| compound | symmetry | case | functional | remark | result |
|---|---|---|---|---|---|
| AuNTi₃ | Pm3̄m | neutral nitrogen monovacancy (V_{N}), 35-atom host supercell, chemical potentials taken from the elemental phases | MACE-MPA-0 (machine-learned potential) | - | formation enthalpy 4.31 eV |
| SnSTe | Imma | neutral Te vacancy, 36-atom cell | r²SCAN | - | density of electronic states g(E) within roughly 0.4 eV on either side of the Fermi level 0.223 states/eV per atom |
| ordered InP₀.₂As₀.₈ (100) surface | Imm2 | 8.5 Å thick film | r²SCAN | - | conduction band minimum below the vacuum level 3.96 eV |
| InLa₂ (001) surface | Pnma | 19.5 Å thick film | HSE12 | doubtful: it includes the strain energy of another functional's geometry | surface energy σ 0.94 J m-2 |
| Sc₅Si₂Te₂ | Cmce | - | PBEsol | - | density of electronic states g(E) within roughly 0.4 eV on either side of the Fermi level 0.824 states/eV per atom; G_H 51.02 GPa; VRH-averaged elastic modulus E 127.0 GPa; Poisson's ratio from the Hill-averaged bulk and shear moduli 0.245; longitudinal wave velocity of the polycrystalline aggregate 5.605 km/s; shear sound speed (polycrystalline) 3.258 km/s |
| S₂Se₄Sn₂Ti | Cm | phosphorus at the selenium position (P_{Se}) (site 1 of 4), 1-in-12 replacement | vdW-DF-cx | doubtful: it includes the strain energy of another functional's geometry | substitutional energy 1.64 eV |
| Rh₃W₂Zn | P4/mmm | neutral zinc-on-rhodium antisite (Zn_{Rh}) (next to 4 Rh, 4 W and 4 Zn), 24-atom host supercell, chemical potentials taken from the elemental phases | SOGGA | doubtful: it includes the strain energy of another functional's geometry | formation enthalpy 0.79 eV |
| MoV₃W₃ | P1̄ | - | PBEsol | - | density of electronic states g(E) within roughly 0.4 eV on either side of the Fermi level 0.737 states/eV per atom |